Calculated properties

hafnium tantalum nitride (Hf3TaN4) (Pmm2), +0.75% uniaxial strain along [100] | r2SCAN | mean atomic volume: 11.4 Å³/atom
ScIrCoAl intermetallic (F-43m) | LDA | mean atomic volume: 13.5 Å³/atom